DFT results

PBEsol gives a neutral oxygen vacancy defect (next to 6 Sc) in ZrSc3O [Cm] (pure-element reservoirs, 30-atom supercell) a formation energy of 6.05 eV.
r2SCAN predicts that a silver-on-magnesium substitution in Au2MnMg [P4/mmm] (substitution level 1/8) has a density of states within about 0.4 eV of the Fermi level of 0.337 states/eV per atom, a spin polarisation near the Fermi level of -21.48 %, a net spin moment of the cell of 34.86 μB and a largest spin moment on one atom of 4.321 μB.
PBEsol predicts that a (110) film of SnPd2Y (around 7 angstroms thick, outermost palladium swapped out for gold) has a mean distance to the nearest neighbour of 2.873 Å, a height between the outermost atoms of 5.005 Å and a distance from a replaced site to the nearest atom of the rest of the film of 2.881 Å.
PBEsol gives Cu3Ni3Sn2 [Pm] a formation energy of -0.12 eV/atom.
r2SCAN gives Ni4ScLa [P6/mmm] a volume of 16.8 Å³/atom.
r2SCAN gives the (100) surface of LaNiCuAl2 [P4/nmm] (4.2 Å film) (remark: doubtful) a density of states within about 0.2 eV of the Fermi level of 0.769 states/eV per atom.
PET-OMat-S (machine-learned potential) gives Mn8N [Fm-3m] a bulk modulus of 141 GPa.
r2SCAN gives a (110)-oriented MoTiC surface [I41md] (4.5 Å thick layer) a work function of 3.44 eV.
r2SCAN gives a neutral strontium vacancy defect in MgCaSrPSb [Cmc21] (pure-element reservoirs, 30-atom supercell) a formation energy of 4.71 eV.
r2SCAN predicts that PdZn3Ir4La4 [P2/m] has a mean distance from Pd to its 6 nearest neighbours of 2.748 Å and a mean distance from Zn to its 6 nearest neighbours of 2.665 Å.
HSE06 predicts that a neutral platinum antisite on the selenium site (site 5 of 6) in PtZrHfSe6 [P3m1] (supercell size: 36 atoms) has a calculated widest gap near the Fermi level of 0.985 eV and a calculated gap between filled and empty levels of 0.985 eV.
r2SCAN gives V substituting for Cr (12-fold site) in Cr23C6 [Fm-3m] (1 in 23) a lattice constant a of 10.50 Å, a mean distance from the doped site to its 12 nearest neighbours of 2.558 Å and a change in volume per atom of 0.447 %.
HISS predicts that a (100)-oriented Ga3ZnHf3 surface [C2/m] (9.5 Å thick layer) has a work function of 4.04 eV.
PBEsol gives the neutral potassium self-interstitial in PdK5O2Br [P4/mmm] (supercell size: 36 atoms) a net spin moment of the cell of 0.946 μB and a largest spin moment on one atom of 0.021 μB.
vdW-DF2 predicts that NiRu2Mo [Imm2] has a density of states within about 0.2 eV of the Fermi level of 1.177 states/eV per atom and a mean Fermi velocity of 3.335 10⁵ m/s.
r2SCAN gives a (10-10)-oriented Al5Si surface [P-62m] (8.4 Å thick layer) a work function of 4.25 eV.
HSE06 predicts that Fe2P2O7 [P21/c] has a formation energy of -2.15 eV/atom.
optB86b-vdW predicts that VZrB4 [P6/mmm] has a density of states within about 0.4 eV of the Fermi level of 0.348 states/eV per atom.
MACE-MPA-0 (machine-learned potential) predicts that CrMo4V4 [I4/mmm] has a formation energy of -0.09 eV/atom.
r2SCAN gives Sc3SiS2 [C2/m] a lattice constant a of 6.485 Å, a lattice constant b of 11.32 Å and a lattice constant c of 3.739 Å.
HSE06 gives the (100) surface of Fr2TaOCl5 [I4mm] (14.2 Å film) a mean distance to the nearest neighbour of 2.521 Å, a distance between the film's outermost nuclei of 14.09 Å and a shortest distance between two atoms of 1.730 Å.
r2SCAN predicts that BaAu6Si8 [R-3] has a lattice constant a of 9.019 Å and a lattice constant c of 12.26 Å.
r2SCAN predicts that Bi substituting for Cu in CuNi2TeO6 [R3] (1 in 4) (remark: doubtful: the cells may differ in a second way, such as a distortion that only some of them made, so their differences needn't come from the stated change) has a density of states within about 0.4 eV of the Fermi level of 0.109 states/eV per atom.
When CoSe2 (Pa-3) is measured, the density is 7.1618 g/cm³ (300 K). r2SCAN+rVV10 gives 1T-CoSe2 a lattice constant a of 3.449 Å, a lattice constant c of 5.174 Å, a density of 6.756 g/cm³, a mean distance to the nearest neighbour of 2.354 Å and a mean spacing of the layers of 5.174 Å.